Compound; Symmetry; System; Theory; Remark; Result
Ta; P4_2/mnm, #136; iron hopping between interstitial positions; optB86b-vdW on r²SCAN geometries; not checked against measurements; solution energy at the highest saddle point, relative to bulk Fe 2.51 eV
Zr; P6_3/mmc, #194; palladium hopping between interstitial positions; optB86b-vdW on r²SCAN geometries; not checked against measurements; solution energy at the highest saddle point, relative to bulk Pd 1.01 eV
B2 Hf1; P6/mmm, #191; tin hopping between interstitial positions; PBEsol on r²SCAN geometries; "not checked against measurements; may not be converged with the cell's size"; solution energy at the highest saddle point, relative to bulk Sn 17.08 eV